DFT results

1. AlCdCl4(001) slab (P-1): r²SCAN+rVV10 semilocal ionisation energy 6.53 eV, semilocal electron affinity 3.22 eV
2. NdRhSb (Pnma): DFT (r2SCAN) (remark: 4f moments left out) magnetic moment 0.0 μB per atom
3. F–Si–(μ-O)–Si(CH2)(O)–F dimer configuration with +1% applied strain: DFT-PBE strain and crowding energy 1.17 eV per dimer, ionisation energy 5.79 eV
4. CuTlI2(116) slab (I-4m2): HSE06, with the vacuum from r²SCAN+rVV10 ionisation energy by HSE06 5.76 eV, electron affinity by HSE06 at the most stable face 3.46 eV
5. Lu9Sc3Ga20O48 (R32): DFT (r2SCAN) formation energy -2.8 eV per atom
6. 6R-calcium disilicide: DFT (r2SCAN) magnetic moment 0.0 μB per atom
7. K4O(SO4) (I-4): G₀W₀@r²SCAN (without spin-orbit coupling, for such light atoms) theoretical least direct gap by G0W0 with spin-orbit coupling 3.95 eV, theoretical excess of the least direct gap over the band gap by G0W0 with spin-orbit coupling 0.00 eV
8. chabazite-type SiO2 with 2 bridging CF2 groups: PBE-D4 static permittivity 3.01, binding of H2O 41.6 kJ/mol, density 1.60 g/cm³